DFT results

Q: What does N12-SX give for the (11-20) face of LaTlSSe (R3m, No. 160) (film 10.7 angstroms in thickness)?
A: The CBM depth below vacuum is 2.2 eV.

Q: What does r²SCAN give for the (11-20) face of LiBaP (P-6m2, No. 187) (film 17.5 angstroms in thickness)?
A: The CBM depth below vacuum is 1.8 eV.

Q: What does HSE06@PBE give for the (11-20) face of MgZnSSe (R3m, No. 160) (film 6.0 angstroms in thickness)?
A: The CBM depth below vacuum is 3.1 eV.

Q: What does HSE06 give for the (010) face of SrW2O6 (C2/m, No. 12) (film 13.2 angstroms in thickness)?
A: The CBM depth below vacuum is 4.1 eV.

Q: What does PBEsol give for the (110) face of HoOH (F-43m, No. 216) (film 3.7 angstroms in thickness)?
A: The CBM depth below vacuum is 3.6 eV.

Task: estimate the HISS result for the (11-20) face of Y2NiZnO6 (R-3, No. 148) (film 10.9 angstroms in thickness).
Answer: CBM depth below vacuum 5.3 eV

Task: estimate the PBEsol result for the (010) face of BaScAuS3 (P2_1/m, No. 11) (film 3.9 angstroms in thickness).
Answer: CBM depth below vacuum 2.7 eV

Q: What does r²SCAN+D3(BJ) give for the (110) face of Rb2NaRhF6 (Fm-3m, No. 225) (film 6.0 angstroms in thickness)?
A: The CBM depth below vacuum is 2.9 eV.

Task: estimate the BEEF-vdW result for the (010) face of ZnBi2O4 (C2/m, No. 12) (film 8.5 angstroms in thickness).
Answer: CBM depth below vacuum 3.3 eV

Task: estimate the BEEF-vdW result for the (110) face of SrWO4 (Cmc2_1, No. 36) (film 11.2 angstroms in thickness).
Answer: CBM depth below vacuum 3.0 eV

Q: What does HSE06 give for the (001) face of ordered Cd0.5Hg0.5Te (Pnma, No. 62) (film 12.1 angstroms in thickness)?
A: The CBM depth below vacuum is 3.6 eV.

Task: estimate the PBEsol result for the (100) face of Ga3NP2 (I-4m2, No. 119) (film 7.3 angstroms in thickness).
Answer: CBM depth below vacuum 4.6 eV

Q: What does HISS give for the (010) face of Sr5N2S2 (C2/m, No. 12) (film 9.7 angstroms in thickness)?
A: The CBM depth below vacuum is 1.9 eV.

Q: What does LDA give for the (11-20) face of In3AlAs2Sb2 (P3m1, No. 156) (film 4.4 angstroms in thickness)?
A: The CBM depth below vacuum is 3.8 eV.

Q: What does HSE06 give for the (100) face of tetragonal zircon BiVO4 (I4_1/amd, No. 141) (film 11.0 angstroms in thickness)?
A: The CBM depth below vacuum is 4.4 eV.

Q: What does BEEF-vdW give for the (11-20) surface of BeZn2SeTe2 (P3m1) (6.1 Å film)?
A: The CBM depth below vacuum is 3.8 eV.